DFT results

hafnium titanate (space group P21212, orthorhombic) by r²SCAN → density 7.15 g/cm³, energy above competing phases 44 meV/atom, cohesive energy 7.25 eV/atom; vs measured: HfTiO4 (Pbcn): density = 7.21 g/cm³
Cr15Ta16O84(SeO4) (space group R3m) by r2SCAN+rVV10 → density 5.09 g/cm³, energy above competing phases 3 meV/atom, cohesive energy 6.03 eV/atom
FeMn (space group Pmma, orthorhombic) by r²SCAN → density 6.88 g/cm³, energy above competing phases 138 meV/atom, cohesive energy 3.81 eV/atom, states at Fermi level 0.57 per eV per atom
RbInTe2 (space group I4/mcm) by r²SCAN → density 5.05 g/cm³, energy above competing phases -65 meV/atom, cohesive energy 2.82 eV/atom
TaSc4N5 (space group C2/m, monoclinic) by r2SCAN+rVV10 → density 6.50 g/cm³, energy above competing phases 23 meV/atom, cohesive energy 7.02 eV/atom, states at Fermi level 0.19 per eV per atom
Pt5Ba (space group P6/mmm, hexagonal) by r²SCAN → density 15.91 g/cm³, energy above competing phases -90 meV/atom, cohesive energy 5.62 eV/atom, states at Fermi level 0.50 per eV per atom; vs measured: density = 16.21 g/cm³ (CaCu5 type, X-ray density, X-ray powder diffraction)
CoAc3O6 (space group Cmc21, orthorhombic) by r²SCAN → density 7.98 g/cm³, energy above competing phases 25 meV/atom, cohesive energy 6.28 eV/atom
Zr5Sb4 (space group P63/mcm) by r²SCAN → density 7.81 g/cm³, energy above competing phases 49 meV/atom, cohesive energy 5.05 eV/atom, states at Fermi level 0.70 per eV per atom
HgGd2 (space group P63/mmc, hexagonal) by r2SCAN+rVV10 → density 10.44 g/cm³, cohesive energy 3.48 eV/atom, states at Fermi level 0.733 per eV per atom
Mn3Li2F8 (space group P4332, cubic) by r2SCAN+U → density 3.45 g/cm³, energy above competing phases 41 meV/atom
Sn2CdBeP4 (space group I-4, tetragonal) by r²SCAN → density 4.44 g/cm³, energy above competing phases 28 meV/atom, cohesive energy 3.33 eV/atom
MgHf3N4 (space group Pm-3m) by GGA-PBEsol → density 11.47 g/cm³, energy above competing phases -17 meV/atom, states at Fermi level 0.15 per eV per atom
MgSb2O4 (space group P42/mbc) by r²SCAN → density 5.12 g/cm³, energy above competing phases -54 meV/atom, cohesive energy 4.48 eV/atom; vs measured: density = 5.09 g/cm³
NaTl (space group P63/mmc) by optB86b-vdW → density 6.27 g/cm³, energy above competing phases 62 meV/atom, states at Fermi level 0.27 per eV per atom
CePd2Zn9 (space group I41/amd) by r²SCAN → density 8.24 g/cm³, energy above competing phases -5 meV/atom, cohesive energy 2.52 eV/atom, states at Fermi level 0.49 per eV per atom
ThCs2Te3 (space group C2/m, monoclinic) by r2SCAN+rVV10 → density 5.42 g/cm³, energy above competing phases -44 meV/atom, cohesive energy 4.04 eV/atom